Computed values

* orthorhombic BaLa₂O₄ (Cmcm), uniaxially strained by -0.75% along [100]: r2SCAN0 calculated Eg^dir 5.103 eV
* cubic K₃AlF₆ (Fm3̄m), biaxial ε∥ = +1%, (001) plane: GW (G₀W₀@r2SCAN) calculated Eg^dir 10.48 eV